DFT results

At the HSE12s level, Pt₄Ni₆LiAu (space group I4/mmm) shows a magnetic moment of 0.63 μB per atom.